DFT results

pristine m-HfO2(001), ordered monolayer of the thiol C7H8S (R-SH → RS* + H*, R = benzyl, H* on a surface anion), Γ = 2.53 molecules nm⁻², 2/cell by r2SCAN+rVV10 on rev-vdW-DF2 geometries (remark: not checked against measurements; the surface may rebuild to a lower form; includes a rearrangement of the surface) -> SAM formation energy per molecule vs the unfunctionalized surface and gas-phase precursor (negative if exothermic) -2.27 eV
Mo(s) formation from Mo(PF3)6(g) and 12 NH3(g) with 6 N2(g), 6 PH3(g) and 18 HF(g) as by-products by RPBE//rev-vdW-DF2 (remark: this method missed its lab check, putting depositions too far uphill) -> reaction Gibbs energy at 300 °C with all gaseous species at partial pressures of 1 bar 0.43 eV
pre-reaction complex of the gas-phase ligand exchange HfI4 + In(CH3)3 → Hf(CH3)I3 + In(CH3)2I, 2S+1 = 1 by ωB97X-D3(BJ) -> interatomic distance R(Hf-I) for the bond cleaved during the reaction 2.87 angstrom, hafnium-iodine bond order from Mayer analysis for the bond that the reaction breaks 0.70, interatomic distance R(In-C) for the bond cleaved during the reaction 2.21 angstrom, indium-carbon bond order from Mayer analysis for the bond that the reaction breaks 0.74, r(Hf–C) for the bond made in the reaction 2.67 angstrom, Mayer bond order of the Hf–C bond formed in the reaction 0.37
amorphous oxide of Ga and Zn in the atomic ratio 1:5, Zn atom (bonded to 4 O; 3.77 Å from the defect) at an O vacancy holding two H (charge 0; as two H on metals; the missing O was bonded to 4 Zn; nearest metals Zn at 1.6 Å, Zn at 2.1 Å, Zn at 2.1 Å, Zn at 2.7 Å and Zn at 3.5 Å) by DFT (r2SCAN) (remark: such values missed their lab check; a learned potential made the glass; includes a lasting rearrangement of the glass; the sign means little, as η is near 1) -> ⁶⁷Zn quadrupolar coupling constant C_Q -17.8 MHz, asymmetry η_Q of the quadrupole coupling tensor 1